Calculated properties

tetragonal Ta2MoAlN2 (space group P4/nmm, tetragonal), neutral point defect V_Ta (site 1 of 2), 48-atom host supercell, chemical potentials taken from the elemental phases / DFT-PBEsol (remark: doubtful) / formation enthalpy: 2.66 eV